{"formula": "CH3CH2I* dissociation to CH2CH2I* + H* on CH2CHCH2/Rh(111) with 3.0 CH2CHCH2 species/nm²", "case": "1.01 nm² cell", "xc": "r2SCAN+rVV10//rev-vdW-DF2", "remark": "not checked against measurements; the layer rearranges into a higher form than its reference, and a lower one may exist; an adsorbed state may be short-lived; the slab's lower magnetic state isn't used", "ΔE_rxn (species adsorbed separately) [eV]": 0.17}
{"formula": "a-In-Ga-O (cation ratio In:Ga = 1:5)", "case": "O atom (neighbours Ga at 1.80 Å (which has 6 O), Ga at 1.82 Å (4 O)), defect-free, quenched sample 5, 1 eV broadening, energy scale calibrated to ZnO's measured peak", "xc": "r2SCAN with half a core hole", "remark": "such values missed their lab check; a learned potential made the glass", "rising-edge energy at 0.25 Mb in the O K-edge absorption spectrum [eV]": 532.06, "center of gravity of the O K-edge absorption from 528 to 548 eV [eV]": 538.98, "oxygen K-edge absorption peak energy (1st of 4 peaks) [eV]": 534.4, "energy position of oxygen K-edge XANES peak 2 of 4 [eV]": 537.7, "O K-edge XAS peak energy E_peak (3rd of 4) [eV]": 541.5, "O K-edge XANES peak energy (peak 4 of 4) [eV]": 547.2}
{"formula": "ScF3(100) surface at a six-coordinate site", "case": "reaction Sc* + F* + HBr(g) → ScBr* + HF(g) at a top Sc atom (originally bonded to 6 F), 1.62 nm² cell", "xc": "r2SCAN+rVV10", "remark": "not checked against measurements", "ligand uptake energy (negative = exothermic) [eV]": -0.04}
{"formula": "cleavage of the Al–O bond by aqueous H2PO4⁻ in the Al(OH)2(H2O)-OAl(OH)2(H2O) cluster model of Al2O3", "case": "3 further explicit waters, etchant at 1 mol/L, a path on which the metal first binds the new group", "xc": "r2SCAN-D4/SMD//B3LYP-D4", "remark": "this method missed its lab check; the metal has fewer neighbors than in many solids, so may react far more easily than its film; the metal may hold too few waters; ωB97M-V's barriers on metals are below measured ones; forms with a further bridge, which can be much lower, were left out", "Gibbs free energy barrier at 25 °C (largest rise from the reactants or any preceding minimum) [kJ mol⁻¹]": 29.8, "log10 of the per-bond transition state theory rate in s⁻¹ at 25 °C in 1 M etchant": 7.6}
{"formula": "glassy La2Si2O7", "case": "reaction La-O + NH3 → La-NH2 + H-O of one molecule with one La-O bond, at one 2.64 Å bond picked as typical, with the attacked La bonded to 8 O, and the leaving O to 1 Si and 3 La at angles of 94°, 98° and 113° to the bond", "xc": "PBE0-D3(BJ) on r2SCAN+rVV10 geometries", "remark": "a learned potential made the glass; the attacked bond doesn't fully break; a higher saddle may lie on the way", "calculated Γ-point band gap of the cell at the transition state [eV]": 6.29}
{"formula": "ZnO", "case": "N interstitial (N_i), charge 0, spin 1/2, about Cs symmetry, nucleus: Zn with 4 O at 1.93 to 1.97 Å, 2.69 Å from the atom with the most spin, mean of 2 alike", "xc": "DD-PBE0 on HSE06 geometries", "eQV_zz/h (⁶⁷Zn) [MHz]": 26.1, "Voronoi atomic spin population ρ [electrons]": 0.012}
{"formula": "lone Hf adatom at a step of Au(100) whose edge runs along a close-packed row", "xc": "r2SCAN+rVV10", "remark": "the adatom is metastable, as it's lower once it enters or rearranges the surface", "dNN(Au) at the step foot [angstrom]": 2.63, "q_Bader at the step foot [e]": 1.81, "absolute Hirshfeld spin magnetic moment at the base of the step [μ_B]": 0.00}
{"formula": "decomposition of Al(CH3)2Cl* to Al(CH3)2* + Cl* over Al/Co-terminated CoAl(110) in the presence of coadsorbed CH3 (6.6 nm⁻²)", "case": "0.91 nm² cell", "xc": "optB88-vdW//rev-vdW-DF2", "remark": "the same calculation in rev-vdW-DF2 missed its lab check on clean surfaces' barriers; the layer rearranges into a higher form than its reference, and a lower one may exist; an adsorbed state may be short-lived; the barrier may be too high, as the path starts above the reactants' lowest state; the saddle has no imaginary mode on a rigid slab", "reaction barrier measured from the adsorbed reactant [eV]": 0.73, "activation energy of the reverse reaction from the separately adsorbed products [eV]": 0.68}
{"formula": "bilayer of GaSe-type GaInS2 (S-Ga-In-S from the bottom) on GaSe in AbbA BaaB stacking", "case": "sites lettered from the bottom, anions in capitals, strained to a common lattice", "xc": "HSE06-D3(BJ) on r2SCAN+rVV10 geometries", "remark": "not checked against measurements", "potential step (top vacuum minus bottom vacuum) [mV]": -416.9}
{"formula": "gaseous CoF(iPr-amd)", "case": "name: (N,N'-diisopropylacetamidinato)fluorocobalt", "xc": "ωB97X-D3(BJ)", "ZPE correction [eV]": 6.732}
{"formula": "a parallel bilayer of WS2 sliding from AbA BcB to AbA CaC stacking", "case": "at +2% biaxial strain, sites lettered from the bottom, anions in capitals", "xc": "rev-vdW-DF2", "remark": "not checked against measurements", "interlayer shear strength [MPa]": 497}
{"formula": "HfH(CH3O)3 + AlH3 → HfH2(CH3O)2 + AlH2(CH3O) (gas-phase ligand exchange)", "xc": "PW6B95-D3(BJ)//ωB97X-D3(BJ)", "remark": "not checked against measurements; the saddle lies below the separated products", "singlet TS enthalpy relative to isolated reactants (T = 298 K) [kJ mol⁻¹]": -60.7}
{"formula": "amorphous SiO2 with 4.1 OH per nm²", "case": "band of the torsion of CH3 bonded to C (mixed with the Hf-N stretch of N bonded to two C and Hf; one mode per cell) at the reacting site after the step (O)2Hf(NEtMe)2* + H2O → (O)2Hf(NEtMe)(OH)* + HNEtMe (earlier: Hf(NEtMe)4 binds at O-H and loses NEtMe as HNEtMe, then the grafted group loses NEtMe as HNEtMe to another O-H), 1.5 nm² cell", "xc": "DFT-PBEsol", "remark": "not checked against measurements; one small patch, and a learned potential made the glass; the product may have lower forms", "per-cell infrared absorption intensity for light polarized normal to the surface [km/mol]": 1.1}
{"formula": "α-Al2O3", "case": "C–Ga complex (C_O–Ga_Al), in its lowest form at each charge", "xc": "DD-r2SCAN", "remark": "not checked against measurements", "relaxation volume ΔV_rel of the -1 charge state, Fermi energy at the valence band edge [Å³]": 9.4, "relaxation volume at charge -1, Fermi level at the bottom of the conduction band [Å³]": 1.4}
{"formula": "Ge(100)-(2×1) with coadsorbed OH and H (one pair per dimer, all OH along one edge of the dimer row)", "case": "band of the Ge-O stretch of OH bonded to Ge (3 modes per cell) at the reacting site before the step O-H* + Hf(NEtMe)4 → O-Hf(NEtMe)3* + HNEtMe, 1.3 nm² cell", "xc": "r2SCAN+rVV10", "ω_harm (intensity-weighted mean) [cm-1]": 658, "harmonic frequency with H replaced by D [cm-1]": 640}
{"formula": "diffusion of the Al self-interstitial along the coincidence interface of NiAl(110) with Ta-terminated WC-type TaN(0001)", "case": "matched at 13:20 surface cells, rotated by 16.1°, TaN strained by 1.5% and -0.6%", "xc": "DFT-PBEsol", "remark": "the same calculation in r2SCAN missed its lab check; an idealized interface; a path might leave an antisite behind; the defect's lowest form includes an antisite, and might come apart", "migration barrier along the easiest direction, referenced to bulk [eV]": 1.36, "migration barrier in the easiest direction minus the bulk's, plus the segregation energy [eV]": -2.13}
{"formula": "amorphous 3:1:1 indium-gallium-zinc oxide", "case": "O atom (neighbours Zn at 1.84 Å (which has 4 O), In at 2.01 Å (5 O), In at 2.06 Å (5 O); 2.86 Å from the defect) at an O vacancy holding one H (charge +1; as H on metal; the missing O was bonded to 2 In, 1 Ga and 1 Zn; nearest metals Ga at 1.8 Å, Zn at 2.3 Å, In at 2.6 Å, In at 2.9 Å and In at 3.1 Å)", "xc": "LAK on r2SCAN geometries", "remark": "such values missed their lab check; a learned potential made the glass", "¹⁷O quadrupolar coupling constant C_Q [MHz]": 3.57, "η (EFG)": 0.47}
{"formula": "beta-Ga2O3", "sg": "C2/m", "case": "N on O's site next to a vacancy of O, on the O site with 4 Ga neighbours at a mean 2.01 Å and the O site with 3 Ga neighbours at a mean 1.87 Å, net spin 1 μB at charge +2 and 0 μB at charge +1, in a metastable form at charge +1", "xc": "hybrid DFT (HSE06)", "remark": "such values missed their lab check", "full width at half maximum of the emission band at 0 K for electron capture at charge +2 [eV]": 0.55}
{"formula": "the gas-phase ligand exchange In(CH3)3 + GeH4 → InH(CH3)2 + GeH3CH3", "xc": "transition-state theory with Eckart tunneling on CCSD(T)//ωB97X-D3(BJ)", "remark": "not checked against measurements; its basis overbinds saddles with such heavy atoms, so the barrier is probably too low", "log10 rate constant (cm3 molecule-1 s-1, 100 °C, high-P limit)": -33.6, "log10 rate constant (cm3 molecule-1 s-1, 200 °C, high-P limit)": -29.4, "log10 rate constant (cm3 molecule-1 s-1, 300 °C, high-P limit)": -26.7, "log10 rate constant (cm3 molecule-1 s-1, 400 °C, high-P limit)": -24.7}
{"formula": "4H-SiC", "case": "Ga–S complex (Ga_Si–S_C), 4H polytype, charge +1, Cs symmetry", "xc": "PBEsol at r2SCAN's lattice", "mean separation of the defect's sulfur atom from 3 neighbouring silicon atoms [angstrom]": 2.159}
{"formula": "monoclinic ZrO2", "case": "As dopant on an O site (As_O), on the O site with 3 Zr neighbours at a mean 2.09 Å, net spin 0 μB at charge +3 and 1 μB at charge +2, in a metastable form at charge +3", "xc": "HISS", "remark": "it has rearranged away from the named sites; one charge is never the lowest (negative U); other motions may carry the capture; the host also self-traps holes; such barriers missed their lab check, and real ones can be far lower", "Marcus hole-capture barrier, q = +2 [eV]": 0.50}
{"formula": "HfF4 surface with (-111) orientation", "case": "reaction Hf* + 4 F* + CH3OH(g) → Hf vacancy + HfF3(OCH3)(g) + HF(g) at a top Hf atom (originally bonded to 6 F), 1.78 nm² cell", "xc": "rev-vdW-DF2//r2SCAN+rVV10", "remark": "r2SCAN+rVV10 missed its lab check on which materials etch", "overall energy of reaction per atom etched [eV]": 2.68}
{"formula": "interfacial Si dangling bond (O₂Si back-bonds) at the Si(111)/SiO2 interface", "case": "1.4 Å into the amorphous SiO2 from interface 1, total charge 0, reaction: Si-H + H2O → Si-OH + H2", "xc": "DFT (r2SCAN)", "remark": "one path at one site in one model; only H's modes are counted; not checked against measurements", "zero-point energy correction to the forward activation energy, with hydrogen [eV]": -0.147, "ZPE correction to Ea,fwd with D in place of H [eV]": -0.104, "ΔZPE‡_rev (H) [eV]": -0.006, "ZPE(transition state) − ZPE(final state) for deuterium [eV]": -0.004, "zero-point energy of the products minus that of the reactants, with hydrogen [eV]": -0.141, "zero-point vibrational energy (ZPVE) correction to the energy of reaction, deuterium case [eV]": -0.100}
{"formula": "aqueous-phase scission of the silicon–nitrogen bond in SiF3-NHSi(CH3)3 (a molecular model for SiCN) by the F⁻ ion", "case": "3 further explicit waters, etchant at 1 mol/L, associative path", "xc": "ωB97M-V/SMD//B3LYP-D4", "remark": "this method missed its lab check; ωB97M-V's Si-N barriers are far below those from measured etch rates", "Gibbs free energy barrier at 25 °C (largest rise from the reactants or any preceding minimum) [kJ mol⁻¹]": 45.7, "log10 of the per-bond transition state theory rate in s⁻¹ at 25 °C in 1 M etchant": 4.8, "log10 of the bimolecular Eyring rate constant per bond (L mol⁻¹ s⁻¹, 25 °C, dilute limit)": 7.8}